First-principles data

compound, symmetry, case, method, theoretical band gap Eg [eV], measured
wurtzite InSb, -, +2% biaxial strain in the (11-20) plane, PBE, 0.00, "unstrained InSb (ZnS type, F-43m): band gap 0.17 eV (298 K)"
ordered MoS1.75Se0.25, "Pm, monoclinic", "+2.25% uniaxial strain along [010], other dimensions held", HSE06@PBE, 1.22, -
BiBaO2Br, "I4mm, tetragonal", +2% uniaxial strain along [110], PBEsol, 1.68, -
ReHfS2Se2, "P-6m2, hexagonal", -2.4% biaxial strain in the (0001) plane, PBE+D3(BJ), 0.00, -